First-principles data

Task: estimate the r²SCAN+DMFT on the frontier bands at 600 K, paramagnetic result for VMoO5 [P4/nmm] (bands: r2scan, kelvin: 600).
Answer: band gap in the paramagnetic state (frontier-band DMFT) 1.9 eV and single-axis long-lived local moment of the paramagnetic phase with the frontier bands treated in DMFT 1 Bohr magnetons
Experimentally, VMoO5 (P4/n) has an optical gap of 0.9 eV (direct allowed plot, lower of two edges, photoacoustic spectroscopy).

Task: estimate the r²SCAN+DMFT on the frontier bands at 600 K, paramagnetic result for Pb2TiVO6 [I4mm] (bands: r2scan, kelvin: 600).
Answer: band gap in the paramagnetic state (frontier-band DMFT) 2.6 eV, single-axis long-lived local moment of the paramagnetic phase with the frontier bands treated in DMFT 1 Bohr magnetons and instantaneous local magnetic moment along one axis from DMFT on the frontier bands 1 Bohr magnetons

Task: estimate the r²SCAN+DMFT on the frontier bands at 600 K, paramagnetic result for Ba2HfNbO6 [Fm-3m] (bands: r2scan, kelvin: 600).
Answer: band gap in the paramagnetic state (frontier-band DMFT) 0.0 eV and single-axis long-lived local moment of the paramagnetic phase with the frontier bands treated in DMFT 0.5 Bohr magnetons

Q: What does r²SCAN+DMFT on the frontier bands at 600 K, paramagnetic give for ScCrF5 [C2/c] (bands: r2scan, kelvin: 600)?
A: The band gap in the paramagnetic state (frontier-band DMFT) is 8.2 eV, the single-axis long-lived local moment of the paramagnetic phase with the frontier bands treated in DMFT is 4 Bohr magnetons and the instantaneous local magnetic moment along one axis from DMFT on the frontier bands is 4 Bohr magnetons.

Task: estimate the r²SCAN+DMFT on the frontier bands at 600 K, paramagnetic result for K2MnO4 [C2/m] (bands: r2scan, kelvin: 600).
Answer: band gap in the paramagnetic state (frontier-band DMFT) 4.3 eV and single-axis long-lived local moment of the paramagnetic phase with the frontier bands treated in DMFT 1 Bohr magnetons

Task: estimate the r²SCAN+DMFT on the frontier bands at 600 K, paramagnetic result for RbAgF3 [I4/mcm] (bands: r2scan, kelvin: 600).
Answer: band gap in the paramagnetic state (frontier-band DMFT) 2.0 eV, single-axis long-lived local moment of the paramagnetic phase with the frontier bands treated in DMFT 1 Bohr magnetons and instantaneous local magnetic moment along one axis from DMFT on the frontier bands 1 Bohr magnetons

Q: What does r²SCAN+DMFT on the frontier bands at 600 K, paramagnetic give for CsCrSe2 [R-3m] (bands: r2scan, kelvin: 600)?
A: The band gap in the paramagnetic state (frontier-band DMFT) is 2.9 eV, the single-axis long-lived local moment of the paramagnetic phase with the frontier bands treated in DMFT is 3 Bohr magnetons and the instantaneous local magnetic moment along one axis from DMFT on the frontier bands is 2.99 Bohr magnetons.

Task: estimate the PBEsol+DMFT on the frontier bands at 600 K, paramagnetic result for V3O7 [P63/m] (kelvin: 600).
Answer: band gap in the paramagnetic state (frontier-band DMFT) 0.0 eV, m*/m_band (DMFT on the frontier bands) 1.4, Sommerfeld coefficient γ per formula unit from DMFT on the frontier bands 17.0 mJ/(mol K²), single-axis long-lived local moment of the paramagnetic phase with the frontier bands treated in DMFT 0.2 Bohr magnetons and instantaneous local magnetic moment along one axis from DMFT on the frontier bands 0.58 Bohr magnetons